compound  space group  functional  result
NaCu3MnSe4  P-43m  r2SCAN  m(Cu) -0.13 Bohr magnetons; m(Mn) 3.44 Bohr magnetons; m(Se) -0.07 Bohr magnetons
Sc$_{4}$AuZnC$_{2}$  P$\bar{6}$m2  r2SCAN  m(Au) -0.04 Bohr magnetons; m(Zn) 0.17 Bohr magnetons